compound & space group & system & experiment & functional & electron work function [eV] \\
\hline
NbCuSi (111) & P4/nmm, no. 129 & - & - & DFT (r2SCAN) & 4.80 \\
Ce$_3$Sn$_5$ (221) & Cmcm, no. 63 & - & - & DFT (r2SCAN) & 3.81 \\
NiPt$_3$Si$_4$ (10$\bar{2}$) & P2$_1$/m, no. 11 & NM calculation & - & DFT (r2SCAN) & 4.98 \\
HfCrB4 & Cmmm & (131) surface & - & DFT-PBEsol & 4.58 \\
Y166 & P6/mmm & (10-11) surface plane & - & DFT (r2SCAN) & 4.35 \\
Nb$_4$Ni$_4$Si$_7$ (321) & I4/mmm, no. 139 & NM calculation & - & DFT (r2SCAN) & 4.38 \\
Hf2Zr2N3 & C2/m & (201) surface & - & DFT (r2SCAN) & 3.41 \\
ordered ScMg$_{0.5}$Zn$_{1.5}$ (112) & P4/mmm, no. 123 & - & - & DFT (r2SCAN) & 3.41 \\
Nb$_5$Ga$_3$ (111) & I4/mcm, no. 140 & - & - & DFT (r2SCAN) & 4.18 \\
Ca$_2$LaIr (010) & Pnma, no. 62 & - & - & r²SCAN+rVV10 & 2.72 \\
Zr$_4$Ru (121) & I4/m, no. 87 & - & - & DFT (r2SCAN) & 4.01 \\
ScAsTe (001) & P4/nmm, no. 129 & - & - & DFT (r2SCAN) & 5.85 \\
CrPd$_2$Cu (212) & P4/mmm, no. 123 & - & - & DFT (r2SCAN) & 4.47 \\
Mo (411) & - & - & Mo (bcc, Im-3m): work function 4.4 eV (polycrystal) & DFT (r2SCAN) & 3.80 \\
Sc$_4$BS$_3$ (201) & Cmmm, no. 65 & - & - & DFT (r2SCAN) & 3.30 \\
Cs$_4$O (100) & I4$_1$/amd, no. 141 & - & - & r²SCAN+rVV10 & 1.87 \\